Simulation summary

We ran DFT (PBEsol) on HfO<sub>2</sub>, polar orthorhombic Pca21 structure, O sublattice 3.12% vacant with no charge compensation ((111) film at -2% biaxial strain, Hf32O62 cell, uniform polarization reversal with the polar and spacer layers swapping roles) (remark: not checked against measurements) and found that its ferroelectric switching energy barrier is 64.9 meV per formula unit, its relative energy of the reversed state (initial state = 0, dopants not redistributed) is 11.0 meV per formula unit and its P<sub>s</sub> = ΔP/2 along the c axis is 59.3 μC cm⁻².
When wurtzite AlN co-doped with Mg (16.7% of cation sites) and Ta (8.33% of cation sites) ((0001) layer, +2% biaxial strain, one quasi-random Al<sub>36</sub>Mg<sub>8</sub>Ta<sub>4</sub>N<sub>48</sub> structure, lowest polarization-inversion path found with no constraint on the path, 48 formula units) is calculated with r²SCAN+rVV10 (remark: not checked against measurements), the ferroelectric switching energy barrier is 72.5 meV per formula unit.
When wurtzite GaN co-doped with Mg (8.33% of cation sites) and Ti (8.33% of cation sites) (zero stress, one Ga<sub>40</sub>Mg<sub>4</sub>Ti<sub>4</sub>N<sub>48</sub> SQS supercell, best unconstrained minimum-energy path found for switching 48 f.u.) is calculated with DFT (LDA) (remark: not checked against measurements), the ferroelectric switching energy barrier is 101.9 meV per formula unit.
When wurtzite AlN with Mg on 12.5% of the cation sites and Sn on 12.5% of the cation sites (stress-free, one quasi-random Al36Mg6Sn6N48 cell, uniform polarization reversal through the layered hexagonal structure) is calculated with r²SCAN+rVV10 (remark: not checked against measurements), the ferroelectric switching energy barrier is 214.8 meV per formula unit, the relative energy of the reversed state (initial state = 0, dopants not redistributed) is -6.4 meV per formula unit and the P<sub>s</sub> = ΔP/2 along the c axis is 127.6 μC cm⁻².
We ran r²SCAN+rVV10 on the polar Pca2₁ phase of ZrO<sub>2</sub> with 6.25 cat.% Ga and compensating vacancies on 1.56% of O sites (zero stress, single Zr<sub>30</sub>Ga<sub>2</sub>O<sub>63</sub> SQS cell, homogeneous polarization switching with polar and spacer layers interchanged) (remark: not checked against measurements) and found that its ferroelectric switching energy barrier is 29.4 meV per formula unit, its relative energy of the reversed state (initial state = 0, dopants not redistributed) is 22.1 meV per formula unit and its P<sub>s</sub> = ΔP/2 along the c axis is 43.3 μC cm⁻².
We ran DFT (r2SCAN) on the polar Pca2₁ phase of HfO<sub>2</sub> with 6.25 cat.% Mg and compensating vacancies on 3.12% of O sites (fully relaxed, one Hf<sub>30</sub>Mg<sub>2</sub>O<sub>62</sub> SQS, uniform switching through the tetragonal P4_2/nmc structure) (remark: not checked against measurements; the tetragonal structure is distorted) and found that its ferroelectric switching energy barrier is 47.5 meV per formula unit, its relative energy of the reversed state (initial state = 0, dopants not redistributed) is 2.5 meV per formula unit and its P<sub>s</sub> = ΔP/2 along the c axis is 45.3 μC cm⁻².
We ran DFT (PBEsol) on w-AlN:Lu with Lu at 16.7% of cation sites (film orientation (0001), biaxial strain -1%, one Al<sub>40</sub>Lu<sub>8</sub>N<sub>48</sub> SQS, switching path: uniform, via layered hexagonal) (remark: not checked against measurements) and found that its ferroelectric switching energy barrier is 413.8 meV per formula unit, its relative energy of the reversed state (initial state = 0, dopants not redistributed) is 3.0 meV per formula unit and its P<sub>s</sub> = ΔP/2 along the c axis is 126.4 μC cm⁻².
When the polar Pca2₁ phase of ZrO<sub>2</sub> with 3.12 cat.% Sr and compensating vacancies on 1.56% of O sites (uniform cation-plane-crossing switching path through Pbcm (oxygen crosses), (111) film, ε<sub>biax</sub> = 0%, one quasirandom Zr<sub>31</sub>SrO<sub>63</sub> cell) is calculated with HSE06 on r²SCAN+rVV10 geometries (remark: not checked against measurements), the ferroelectric switching energy barrier is 158.6 meV per formula unit.
We ran r²SCAN+rVV10 on Y,Ti-codoped polar orthorhombic (Pca2_1) ZrO<sub>2</sub> with Y on 6.25% and Ti on 3.12% of the cation sites and compensating vacancies on 1.56% of the O sites (zero stress, one Zr<sub>29</sub>Y<sub>2</sub>TiO<sub>63</sub> SQS supercell, best unconstrained minimum-energy path found for switching 32 f.u.) (remark: not checked against measurements) and found that its ferroelectric switching energy barrier is 16.4 meV per formula unit.
When the polar Pca2₁ phase of Hf<sub>0.5</sub>Zr<sub>0.5</sub>O<sub>2</sub> with 6.25 cat.% Ga and compensating vacancies on 1.56% of O sites (uniform cation-plane-crossing switching path through Pbcm (oxygen crosses), (111) film, ε<sub>biax</sub> = +1%, one quasirandom Hf<sub>15</sub>Zr<sub>15</sub>Ga<sub>2</sub>O<sub>63</sub> cell) is calculated with r²SCAN+rVV10 (remark: not checked against measurements), the ferroelectric switching energy barrier is 150.8 meV per formula unit, the relative energy of the reversed state (initial state = 0, dopants not redistributed) is 9.6 meV per formula unit, the P<sub>s</sub> = ΔP/2 along the c axis is 72.6 μC cm⁻² and the out-of-plane P<sub>s</sub> is 41.8 μC cm⁻².
We ran DFT (LDA) on the polar Pca2₁ phase of HfO<sub>2</sub> with 12.5 cat.% Gd and compensating vacancies on 3.12% of O sites (zero stress, single Hf<sub>28</sub>Gd<sub>4</sub>O<sub>62</sub> SQS cell, homogeneous polarization switching with polar and spacer layers interchanged) (remark: not checked against measurements) and found that its ferroelectric switching energy barrier is 48.4 meV per formula unit, its relative energy of the reversed state (initial state = 0, dopants not redistributed) is 47.0 meV per formula unit and its P<sub>s</sub> = ΔP/2 along the c axis is 43.1 μC cm⁻².
We ran HSE06 on r²SCAN+rVV10 geometries on cerium-doped Hf<sub>0.5</sub>Zr<sub>0.5</sub>O<sub>2</sub> in the polar Pca2_1 phase, Ce on 12.5% of cation sites (fully relaxed, one Hf<sub>14</sub>Zr<sub>14</sub>Ce<sub>4</sub>O<sub>64</sub> SQS, uniform shift-across (SA) switching path through Pbcm, O passing through the cation planes) (remark: not checked against measurements) and found that its ferroelectric switching energy barrier is 176.1 meV per formula unit.